First-principles data

With r2SCAN+rVV10, we obtain for amorphous zirconium strontium oxide (Zr₀.₈₁Sr₀.₁₉O₁.₈₁) (remark: a learned potential made the glass) a mass density (ρ) of 5.19 g/cm³.
Calculations on amorphous SiSrON (32.1 at.% Si, 7.5 at.% Sr, 37.4 at.% O and 22.9 at.% N) with r2SCAN+rVV10 (remark: a learned potential made the glass) yield a mass density (ρ) of 3.08 g/cm³.
Calculations on amorphous aluminum lanthanum silicon oxide (La/(Al+La+Si) = 0.32, Si/(Al+La+Si) = 0.05) with r2SCAN (remark: a learned potential made the glass) yield a static relative permittivity εr of 13.274.
With r2SCAN+rVV10, we obtain for amorphous Y86La8Al6 oxide (remark: a learned potential made the glass) a harmonic specific heat at 500 K of 0.506 J/g·K and a harmonic specific heat at 600 K of 0.519 J/g·K.